- fcc silver, (001) facet, slab thickness = 10.1 Å: GGA-PBEsol mean distance to the nearest neighbour 2.842 Å, distance between the film's outermost nuclei 8.024 Å, shortest distance between two atoms 2.836 Å
- hexagonal TiAs (titanium arsenide) (space group P6_3/mmc), (11-20) facet, slab thickness = 5.5 Å: GGA-PBE mean distance to the nearest neighbour 2.467 Å, distance between the film's outermost nuclei 4.073 Å, shortest distance between two atoms 2.425 Å
- tetragonal TaSi2 (tantalum disilicide) (space group I4/mmm), (001) facet, slab thickness = 16.3 Å: GGA-PBEsol mean distance to the nearest neighbour 2.595 Å, distance between the film's outermost nuclei 14.44 Å, shortest distance between two atoms 2.521 Å
- full-Heusler NbFe2Al (space group Fm-3m), (110) surface, 10.5 Å film: GGA-PBE (remark: doubtful) mean distance to the nearest neighbour 2.502 Å, distance between the film's outermost nuclei 8.568 Å, shortest distance between two atoms 2.423 Å
- rhombohedral CoCu (space group R-3m), (11-20) facet, slab thickness = 6.2 Å: GGA-PBEsol mean distance to the nearest neighbour 2.378 Å, distance between the film's outermost nuclei 4.924 Å, shortest distance between two atoms 2.289 Å
- PdAu (space group R-3m), (10-10) surface, 4.9 Å film: GGA-PBEsol mean distance to the nearest neighbour 2.687 Å, distance between the film's outermost nuclei 4.692 Å, shortest distance between two atoms 2.655 Å
- trigonal SrCdAlSi2 (space group P3m1), (11-20) facet, slab thickness = 8.6 Å: GGA-PBE mean distance to the nearest neighbour 2.673 Å, distance between the film's outermost nuclei 7.057 Å, shortest distance between two atoms 2.498 Å
- orthorhombic CoNiB2 (space group Amm2), (010) facet, slab thickness = 8.6 Å: GGA-PBEsol mean distance to the nearest neighbour 1.915 Å, distance between the film's outermost nuclei 7.092 Å, shortest distance between two atoms 1.747 Å
- tetragonal InGa2PSb2 (space group I-4m2), (100) facet, slab thickness = 8.5 Å: GGA-PBEsol mean distance to the nearest neighbour 2.535 Å, distance between the film's outermost nuclei 7.090 Å, shortest distance between two atoms 2.334 Å
- monoclinic TaNbAsP (space group Pc), (010) facet, slab thickness = 14.3 Å: r²SCAN mean distance to the nearest neighbour 2.521 Å, distance between the film's outermost nuclei 13.66 Å, shortest distance between two atoms 2.373 Å
- trigonal ZrNbCN (space group P3m1), (11-20) facet, slab thickness = 7.8 Å: GGA-PBEsol mean distance to the nearest neighbour 2.133 Å, distance between the film's outermost nuclei 6.338 Å, shortest distance between two atoms 2.048 Å
- orthorhombic TiNbP2 (space group Imm2), (100) facet, slab thickness = 5.0 Å: GGA-PBE mean distance to the nearest neighbour 2.411 Å, distance between the film's outermost nuclei 3.421 Å, shortest distance between two atoms 2.268 Å
- CoNi2Si6 (space group P-3m1), (10-10) surface, 6.5 Å film: GGA-PBEsol mean distance to the nearest neighbour 2.278 Å, distance between the film's outermost nuclei 5.346 Å, shortest distance between two atoms 2.231 Å
- orthorhombic TiFeB2 (space group Pmn2_1), (100) facet, slab thickness = 7.5 Å: GGA-PBE (remark: not the ground state) mean distance to the nearest neighbour 1.974 Å, distance between the film's outermost nuclei 6.242 Å, shortest distance between two atoms 1.768 Å
- trigonal CuInO2 (copper indium oxide) (space group P3m1), (11-20) facet, slab thickness = 6.9 Å: GGA-PBEsol mean distance to the nearest neighbour 1.963 Å, distance between the film's outermost nuclei 5.446 Å, shortest distance between two atoms 1.836 Å
- CdSnPAs (space group R3m), (11-20) surface, 6.4 Å film: GGA-PBEsol mean distance to the nearest neighbour 2.545 Å, distance between the film's outermost nuclei 5.015 Å, shortest distance between two atoms 2.498 Å